{"compound": "Ir (111), bare", "system": "reaction [C5H14NSi]* + MoO2Cl2 → Cl* + [C5H14NSi]MoO2Cl* at a full inhibitor layer of (dimethylamino)trimethylsilane (bound by SiMe3(NMe2) → SiC5H14N* + ½ H2; 1.9 per nm²), 1.59 nm² periodic slab model", "method": "r2SCAN+rVV10", "remark": "an unconfirmed saddle", "reacting Mo-N distance at the transition state [Å]": 2.23, "reacting Mo-Cl distance at the transition state [Å]": 3.03, "reacting Cl-Ir distance at the transition state [Å]": 3.70}
{"compound": "ZnO(0001) (wurtzite, hydroxylated, bridging OH 5.6/nm²)", "system": "reaction [C6H6N]* + MoO2Cl2 → Cl* + [C6H6N]MoO2Cl at a full inhibitor layer of aniline (bound by aniline + OH* → C6H6N* + H2O; 4.9 per nm²), less one molecule per cell,, 1.44 nm² periodic slab model", "method": "r2SCAN+rVV10", "remark": "an unconfirmed saddle; the polar slab has an unscreened field", "reacting Mo-N distance at the transition state [Å]": 2.83, "reacting Cl-Zn distance at the transition state [Å]": 2.42, "reacting Mo-Cl distance at the transition state [Å]": 2.88}